DFT results

orthorhombic MgSiN2 (space group Pna21), (100) surface, 5.3 Å film
functional: GGA-PBE
nearest-neighbor distance averaged over all atoms: 1.751 Å
distance between the top and bottom atomic planes of the slab: 3.548 Å
shortest interatomic contact: 1.657 Å

B4 magnesium oxide(101̄0), 14.3 Å thick film
functional: GGA-PBEsol
nearest-neighbor distance averaged over all atoms: 1.942 Å
distance between the top and bottom atomic planes of the slab: 12.26 Å
shortest interatomic contact: 1.887 Å